When Ba2HfS2Se2 (I4/mmm) (-1.2% biaxial strain in the (001) plane) is calculated with r2SCAN meta-GGA, the mean atomic volume is 28.4 Å³ per atom.